First-principles data

compound  symmetry  system  functional  remark  result  expt.
calcium manganese sulfide (CaMn5S6)  C2/m  (1 0 0) surface plane, thickness t = 16.6 Å  LDA  not the ground state  workfunction 4.74 eV  -
lanthanum yttrium oxide (La5YO9)  P3m1  neutral La vacancy defect (site 5 of 5), 45-atom simulation cell  PBEsol  -  total magnetic moment per cell 3 μB; largest single-site spin moment (m_max) 0.237 μB  -
C4Si(10-11) slab  R-3m  thickness t = 9.5 Å  HSE06  -  calculated E_gap 0.00 eV  -
fcc indium(1 1 0) slab  -  thickness t = 6.8 Å  PBE  -  workfunction 3.94 eV  In (I4/mmm): work function 4.2 eV (clean surface in vacuum)
hafnium cobalt nickel silicide (HfCoNiSi2)  I-4m2  -  SevenNet-l3i5 (machine-learned potential)  -  single-crystal elastic constant C44 62.38 GPa  -
potassium thallium bromide (KTlBr2)  P-3m1  (11-20) surface plane, thickness t = 6.8 Å  PBEsol  -  calculated E_gap 2.88 eV  -
intermetallic AlCu(1 1 0) slab  P4/mmm  thickness t = 6.0 Å  PET-OMat-S (machine-learned potential)  -  E_surf 1.19 J m-2  -
W2NiCuAl4  P4/mmm  Nb substituting for W (next to 8 Al and 4 Cu), 12.5% Nb  LDA  -  DOS near EF (about ±0.4 eV) 0.761 states/eV per atom  -
gamma-gallium selenide  R3m  -  GLLB-SC  -  orientationally averaged effective hole mass (harmonic average) 0.329 m0  GaSe (phase not stated): hole mass 0.5 m_e (density-of-states, approximate value, p-type, Hall constant)
intermetallic CsY  -  thin (10-10)-oriented layer, approximately 8 Å thick, with K on the outermost Cs sites  PBEsol  -  mean nearest-neighbour distance 3.492 Å; thickness d from the bottommost to the topmost atom 7.760 Å; substituent–host nearest-neighbor distance in the film 4.353 Å  -
LaY3Se4  Pm-3m  -  LDA  -  V/N 23.7 A^3/atom  -
B2NP(11-20) slab  R3m  thickness t = 5.8 Å  LDA  -  ionization potential 5.51 eV  -